{"formula": "Pb2SSe", "sg": "R-3m", "case": "Bi(Pb), substituted fraction x = 1/14", "xc": "PET-OMAD-S (machine-learned potential)", "substitution energy [eV]": 0.59}